{"formula": "Ti3Ag3Ir2 intermetallic", "sg": "R-3m, no. 166", "xc": "r2SCAN-L", "remark": "doubtful: it includes the strain energy of another functional's geometry", "formation energy per atom [eV atom⁻¹]": -0.05}